{"compound": "3C-SiC", "system": "La hopping between interstitial positions, triply positive", "method": "HSE06 hybrid DFT", "ΔE_m for 3D migration [eV]": 3.27}
{"compound": "zinc-blende GaAs", "system": "B hopping between interstitial positions, singly positive", "method": "r2SCAN meta-GGA", "ΔE_m for 3D migration [eV]": 0.74}
{"compound": "rock-salt KCl", "system": "vacancy-mediated K self-diffusion, singly negative", "method": "r2SCAN meta-GGA", "single-hop diffusion barrier at the shortest hop distance of 4.45 Å [eV]": 0.67}
{"compound": "rutile SnO2", "system": "Mo hopping between interstitial positions, triply positive, unpaired electrons: 3", "method": "HSE06 hybrid DFT", "remark": "At the lowest form or the saddle a carrier is only weakly bound, and spreads over much of the supercell; If the spin changes on the way, to 1 unpaired electrons, the barrier in r2SCAN could be as low as 1.38 eV; If the spin changes on the way, to 1 unpaired electrons, the barrier in HSE06 could be as low as 1.51 eV", "migration barrier height along [1 0 0] [eV]": 1.80}
{"compound": "Al2O3", "system": "He migration by the interstitial mechanism, θ-phase, charge 0", "method": "RPA+ on HSE06's orbitals", "remark": "this method missed its lab check", "E_mig for diffusion along [0 1 0] [eV]": 0.86}
{"compound": "HfO2", "system": "Ti migration by the interstitial mechanism, monoclinic, charge +2", "method": "RPA+ on HSE06's orbitals", "remark": "If the spin changes on the way, to 2 unpaired electrons, the barrier in r2SCAN could be as low as 2.66 eV; If the spin changes on the way, to 2 unpaired electrons, the barrier in HSE06 could be as low as 2.61 eV; this method missed its lab check", "E_mig for diffusion along [1 0 1] [eV]": 2.99}
{"compound": "zinc-blende InP", "system": "Al hopping between interstitial positions, singly positive", "method": "HSE06 hybrid DFT", "ΔE_m for three-dimensional migration [eV]": 0.88}
{"compound": "WC-type TaN", "system": "vacancy-assisted diffusion of substitutional Mo on Ta sites", "method": "r2SCAN meta-GGA", "migration barrier in the (0 0 1) plane [eV]": 3.80, "highest transition state energy for dopant hopping [eV]": 3.80, "upper bound for the barrier height of long-range 3-D migration [eV]": 3.91}